First-principles data

According to r²SCAN+rVV10, the etch step (*Si)GeH(OH)2 + HF(g) + H2O(g) → *SiH + GeHF(OH)2(g) + H2O(g) (HF breaking the last Ge-Si back bond, with H2O as the proton's relay) on H/Si(111) at a coverage of one H on every top-layer Si atom (1.15 nm² surface cell) has a new Si-H bond length in the product of 1.50 Å.